{"compound": "gas-phase dissociation InMeCl → InCl + CH3", "method": "PBE0-D3(BJ)//ωB97X-D3(BJ)", "remark": "not checked against measurements", "BDE at 0 K [eV]": 0.62}
{"compound": "gas-phase dissociation GaMeCl → GaMe + Cl", "method": "B2GP-PLYP-D3(BJ)//ωB97X-D3(BJ)", "remark": "not checked against measurements", "BDE at 0 K [eV]": 2.93}
{"compound": "gas-phase dissociation SiCpCl3 → SiCpCl2 + Cl", "method": "ωB97M-V//ωB97X-D3(BJ)", "remark": "not checked against measurements", "BDE at 0 K [eV]": 4.85}
{"compound": "gas-phase dissociation AlMe(nPr) → Al(nPr) + CH3", "method": "CCSD(T)//ωB97X-D3(BJ)", "remark": "not checked against measurements", "BDE at 0 K [eV]": 1.86}